We ran rev-vdW-DF2 on subsurface O_i in Al₃Ti(110) (Al termination) (O coverage 10.0 atoms/nm² (7 per cell), most weakly bound atom at its most stable subsurface site within 2.15 Å of the surface, the rest staying adsorbed) (remark: this method missed its lab check on pure metals; the layer reconstructs the surface, and other reconstructions may be lower; metastable, as a structure with another adatom moved lies lower; reference state: metastable, as a structure with one of the layer's atoms under the surface lies lower) and found that its E − E(O on surface) is 0.10 eV.
When an interstitial O atom beneath the tetragonal WSi₂(112) surface with Si termination (O coverage 4.8 atoms/nm² (4 per cell), most weakly bound atom at its most stable subsurface site within 2.15 Å of the surface, the rest staying adsorbed) is calculated with rev-vdW-DF2 (remark: this method missed its lab check on pure metals), the E − E(O on surface) is 2.33 eV.
We ran BEEF-vdW on rescaled rev-vdW-DF2 geometries on interstitially dissolved O in the subsurface region of Al₃Sc(111) terminated by Al and Sc (O coverage 10.3 atoms/nm² (9 per cell), most weakly bound atom at its most stable subsurface site within 2.15 Å of the surface, the rest staying adsorbed) (remark: the same calculation in rev-vdW-DF2 missed its lab check on pure metals; the layer reconstructs the surface, and other reconstructions may be lower) and found that its E − E(O on surface) is -0.18 eV.
When interstitial O in the subsurface of Al-terminated θ-CuAl₂(001) (5.5 O/nm² adlayer (4 per cell), weakest-bound atom placed in its most stable position 2.15 to 4.3 Å beneath the surface, all others adsorbed) is calculated with rev-vdW-DF2 (remark: this method missed its lab check on pure metals), the E − E(O on surface) is 1.01 eV.
When interstitially dissolved O in the subsurface region of NiSi(111) terminated by Ni and Si (axes b < a < c, the most weakly bound atom of an adsorbed layer of 5.2 O atoms/nm² (4 per cell), with the others left on the surface, most stable site up to 2.15 Å deep) is calculated with RPBE on rescaled rev-vdW-DF2 geometries (remark: the same calculation in rev-vdW-DF2 missed its lab check on pure metals; the layer reconstructs the surface, and other reconstructions may be lower), the E − E(O on surface) is 1.78 eV.
We ran RPBE on rescaled rev-vdW-DF2 geometries on subsurface O_i in CoSi₂(111) (Si termination) (10.1 O/nm² adlayer (5 per cell), weakest-bound atom placed in its most stable position 2.58 to 5.16 Å beneath the surface, all others adsorbed) (remark: the same calculation in rev-vdW-DF2 missed its lab check on pure metals; the thin clean slab is slightly more stable with its upper planes slid; the layer reconstructs the surface, and other reconstructions may be lower; metastable, as a structure with a displaced host atom lies lower; reference state: metastable, as a structure with a displaced host atom lies lower) and found that its E − E(O on surface) is 1.47 eV.
When interstitial O in the Ir(111) subsurface (O coverage 5.2 atoms/nm² (3 per cell), most weakly bound atom at its most stable subsurface site within 2.15 Å of the surface, the rest staying adsorbed) is calculated with BEEF-vdW on rescaled rev-vdW-DF2 geometries (remark: the same calculation in rev-vdW-DF2 missed its lab check on pure metals), the E − E(O on surface) is 2.75 eV.
When interstitial O in the Cu(111) subsurface (15.8 O/nm² adlayer (8 per cell), weakest-bound atom placed in its most stable position 2.15 to 4.3 Å beneath the surface, all others adsorbed) is calculated with BEEF-vdW on rescaled rev-vdW-DF2 geometries (remark: the same calculation in rev-vdW-DF2 missed its lab check on pure metals; metastable, as a structure with a displaced host atom lies over 1 eV lower; reference state: magnetic, but relaxed without spin; reference state: metastable, as a structure with a displaced host atom lies over 1 eV lower), the E − E(O on surface) is -1.76 eV.
When subsurface O_i in NbSi₂(101̄2) (Si termination) (4.9 O/nm² adlayer (5 per cell), weakest-bound atom placed in its most stable position 2.15 to 4.3 Å beneath the surface, all others adsorbed) is calculated with BEEF-vdW on rescaled rev-vdW-DF2 geometries (remark: the same calculation in rev-vdW-DF2 missed its lab check on pure metals), the E − E(O on surface) is 3.25 eV.
We ran RPBE on rescaled rev-vdW-DF2 geometries on interstitially dissolved O in the subsurface region of IrAl(110) terminated by Al and Ir (O coverage 9.8 atoms/nm² (5 per cell), most weakly bound atom at its most stable subsurface site within 2.15 Å of the surface, the rest staying adsorbed) (remark: the same calculation in rev-vdW-DF2 missed its lab check on pure metals) and found that its E − E(O on surface) is 1.73 eV.